First-principles data

formula, symmetry, case, theory, compression modulus [GPa]
FePt3Ni2, P1, P1 order, EAM (force field), 207